Calculated properties

crystal & space group & case & theory & remark & lattice thermal conductivity (LTC) at T = 200 K [W/m-K] & lattice thermal conductivity (LTC) at T = 400 K [W/m-K] & lattice thermal conductivity (LTC) at T = 600 K [W/m-K] \\
\hline
zinc blende indium phosphide & F$\bar{4}$3m, No. 216 & $\mathrm{Y_{In}}$ center, uncharged defects, concentration 1×10^20 cm^-3 & HSE06 (partly with r²SCAN force constants) + T-matrix and Boltzmann transport & the same calculation in r2SCAN missed its lab check & 43.0 & 24.0 & 16.5 \\
alpha-Al2O3 & R-3c & Ni on Al's site, charge -1, 2 unpaired electrons, no free-carrier scattering, 1e20 defects/cm³, averaged over directions & PBEsol (partly with r²SCAN force constants) + T-matrix and Boltzmann transport & the same calculation in r2SCAN missed its lab check on dopants that give free carriers; the defect's scattering is probably a little low; leaves out scattering by the defect's spin or reorientation & 54.5 & 22.4 & 14.8 \\
4H-silicon carbide & - & $\mathrm{Mg_{C}}$ center, polytype 4H, site C(k), defect charge +4, Mg relaxed off-site (akin to interstitial + adjacent vacancy), defect density 1e20 cm^-3, scattering by free carriers excluded, direction-averaged & HSE06 (partly with r²SCAN force constants) + T-matrix and Boltzmann transport & the same calculation in r2SCAN missed its lab check on dopants that give free carriers; the defect's scattering is probably a little low; from a small supercell, whose images affect the defect strongly; rough, as an atom is too loosely held to be harmonic & 188 & 110 & 81.9 \\
periclase (magnesium oxide) & - & $\mathrm{In_{Mg}}$ center, defect charge +1, concentration 1e20 cm⁻³, carrier-phonon scattering not included & PBEsol (partly with r²SCAN force constants) + T-matrix and Boltzmann transport & the same calculation in r2SCAN missed its lab check on dopants that give free carriers; the defect's scattering is probably a little low & 57.1 & 31.2 & 20.6 \\
rhombohedral indium gallium zinc oxide & R3m, No. 160 & $\mathrm{Y_{In}}$ center, ordered structure, neutral defects, concentration 1 × 10²⁰ cm⁻³, directionally averaged & HSE06 (partly with r²SCAN force constants) + T-matrix and Boltzmann transport & the same calculation in r2SCAN missed its lab check; the real, disordered material conducts heat much less well & 43.0 & 17.4 & 10.9 \\
cubic carbon & Fd$\bar{3}$m, No. 227 & $\mathrm{Pt_{C}}$ center, defect charge -1, spin moment 3 μ$_{B}$, concentration 1·10²⁰ cm⁻³, neglecting scattering by free electrons and holes & PBEsol (partly with r²SCAN force constants) + T-matrix and Boltzmann transport & the same calculation in r2SCAN missed its lab check on dopants that give free carriers; leaves out scattering by the defect's spin or reorientation; from a small supercell, whose images affect the defect strongly & 485 & 434 & 392 \\
monoclinic hafnium oxide & P2$_{1}$/c, No. 14 & $\mathrm{Al_{Hf}}$ center, -1 charge state, 1 × 10²⁰ defects per cm³, excluding scattering by free carriers, isotropic average & HSE06 (partly with r²SCAN force constants) + T-matrix and Boltzmann transport & the same calculation in r2SCAN missed its lab check on dopants that give free carriers; the defect's scattering is probably a little low; the host's anharmonic force constants fit less well than usual & 16.5 & 8.47 & 5.90 \\
wurtzite aluminum nitride & - & vacant N lattice site, +1 charge state, 1 × 10²⁰ defects per cm³, excluding scattering by free carriers, isotropic average & HSE06 (partly with r²SCAN force constants) + T-matrix and Boltzmann transport & the same calculation in r2SCAN missed its lab check on dopants that give free carriers; the defect's scattering is probably a little low; a lower structure may have been missed; this charge state may not be the stable one & 294 & 137 & 92.9 \\
beta-silicon nitride & P6$_{3}$/m, No. 176 & $\mathrm{Cr_{Si}}$ center, charge q = 0, 2S = 2, n$_{def}$ = 1×10²⁰ cm⁻³, direction-averaged & r²SCAN + T-matrix and Boltzmann transport & this method missed its lab check; leaves out scattering by the defect's spin or reorientation; this method makes the pure crystal's conductivity far too high & 158 & 81.3 & 56.2 \\
bromellite (beryllium oxide) & - & $\mathrm{In_{Be}}$ center, -1 charge state, 1 × 10²⁰ defects per cm³, excluding scattering by free carriers, isotropic average & PBEsol (partly with r²SCAN force constants) + T-matrix and Boltzmann transport & the same calculation in r2SCAN missed its lab check on dopants that give free carriers; the defect's scattering is probably a little low; from a small supercell, whose images affect the defect strongly & 126 & 96.4 & 76.0 \\
cubic boron phosphide & - & $\mathrm{Sb_{B}}$ center, defect charge +2, concentration 1e20 cm⁻³, carrier-phonon scattering not included & HSE06 (partly with r²SCAN force constants) + T-matrix and Boltzmann transport & the same calculation in r2SCAN missed its lab check on dopants that give free carriers; from a small supercell, whose images affect the defect strongly & 211 & 119 & 89.0 \\
zinc blende gallium phosphide & - & vanadium substituting for Ga, neutral charge state, spin moment 2 μ$_{B}$, defect density 1×10²⁰ cm⁻³ & PBEsol (partly with r²SCAN force constants) + T-matrix and Boltzmann transport & the same calculation in r2SCAN missed its lab check; leaves out scattering by the defect's spin or reorientation; from a small supercell, whose images affect the defect strongly & 83.2 & 43.5 & 29.0 \\
beta-gallium oxide & - & $\mathrm{Se_{O}}$ center, 3-coordinated O site shared by two Ga octahedra, 1×10²⁰ uncharged defects per cm³, orientational average & HSE06 (partly with r²SCAN force constants) + T-matrix and Boltzmann transport & the same calculation in r2SCAN missed its lab check & 22.3 & 10.6 & 7.10 \\
B3 aluminum antimonide & - & $\mathrm{P_{Sb}}$ center, uncharged defects, concentration 1×10^20 cm^-3 & PBEsol (partly with r²SCAN force constants) + T-matrix and Boltzmann transport & the same calculation in r2SCAN missed its lab check & 37.0 & 19.6 & 13.0 \\
diamond cubic silicon & Fd$\bar{3}$m, No. 227 & $\mathrm{Sb_{Si}}$ center, defect charge +1, concentration 1e20 cm⁻³, carrier-phonon scattering not included & HSE06 (partly with r²SCAN force constants) + T-matrix and Boltzmann transport & the same calculation in r2SCAN missed its lab check on dopants that give free carriers & 110 & 62.7 & 44.7 \\
zinc blende gallium arsenide & F$\bar{4}$3m, No. 216 & $\mathrm{P_{Ga}}$ center, charge state +1, 1 unpaired electron, free-carrier scattering neglected, defect concentration 1 × 10²⁰ cm⁻³ & HSE06 (partly with r²SCAN force constants) + T-matrix and Boltzmann transport & the same calculation in r2SCAN missed its lab check on dopants that give free carriers; the defect's scattering is probably a little low; leaves out scattering by the defect's spin or reorientation; from a small supercell, whose images affect the defect strongly & 22.5 & 14.4 & 10.6 \\
diamond-cubic Ge & Fd-3m & Li on Ge's site, charge -3, Li relaxed off the site, like an interstitial beside a vacancy, no free-carrier scattering, 1e20 defects/cm³ & HSE06 (partly with r²SCAN force constants) + T-matrix and Boltzmann transport & the same calculation in r2SCAN missed its lab check on dopants that give free carriers; rough, as its electronic state depends on the k-points; rough, as an atom is too loosely held to be harmonic & 31.9 & 20.4 & 15.5 \\
zinc blende Ge$_{0.5}$Si$_{0.5}$ & - & $\mathrm{Sn_{Si}}$ center, ordered structure, neutral charge state, defect concentration 1×10²⁰ cm⁻³ & r²SCAN + T-matrix and Boltzmann transport & this method missed its lab check; the real, disordered material conducts heat much less well & 72.2 & 42.3 & 31.4 \\
zinc-blende InAs & F-43m & vacancy on As's site, charge +3, no free-carrier scattering, 1e20 defects/cm³ & HSE06 (partly with r²SCAN force constants) + T-matrix and Boltzmann transport & the same calculation in r2SCAN missed its lab check on dopants that give free carriers; the defect's scattering is probably a little low; a lower structure may have been missed; this charge state may not be the stable one & 12.3 & 7.57 & 5.58 \\
wurtzite GaN & P63mc & interstitial Si, charge +4, no free-carrier scattering, 1e20 defects/cm³, averaged over directions & PBEsol (partly with r²SCAN force constants) + T-matrix and Boltzmann transport & the same calculation in r2SCAN missed its lab check on dopants that give free carriers; the defect's scattering is probably a little low & 117 & 61.3 & 44.4 \\
rutile germanium dioxide & P4$_{2}$/mnm, No. 136 & $\mathrm{Ga_{Ge}}$ center, -1 charge state, 1 × 10²⁰ defects per cm³, excluding scattering by free carriers, isotropic average & HSE06 (partly with r²SCAN force constants) + T-matrix and Boltzmann transport & the same calculation in r2SCAN missed its lab check on dopants that give free carriers; the defect's scattering is probably a little low & 87.8 & 35.2 & 22.2 \\
cubic boron arsenide & - & vacant As lattice site, defect charge +1, concentration 1e20 cm⁻³, carrier-phonon scattering not included & r²SCAN + T-matrix and Boltzmann transport & this method missed its lab check on dopants that give free carriers; a lower structure may have been missed; this charge state may not be the stable one & 133 & 81.6 & 65.0 \\
bixbyite In2O3 & Ia-3 & interstitial Al, charge +3, no free-carrier scattering, 1e20 defects/cm³ & HSE06 (partly with r²SCAN force constants) + T-matrix and Boltzmann transport & the same calculation in r2SCAN missed its lab check on dopants that give free carriers; the defect's scattering is probably a little low & 12.0 & 6.74 & 4.99 \\
monoclinic zirconia & - & vacant Zr lattice site, -4 charge state, 1 × 10²⁰ defects per cm³, excluding scattering by free carriers, isotropic average & HSE06 (partly with r²SCAN force constants) + T-matrix and Boltzmann transport & the same calculation in r2SCAN missed its lab check on dopants that give free carriers; the defect's scattering is probably a little low; the change in the bonds probably reaches beyond the atoms calculated; the host's anharmonic force constants fit less well than usual; a lower structure may have been missed; this charge state may not be the stable one & 9.32 & 5.89 & 4.53 \\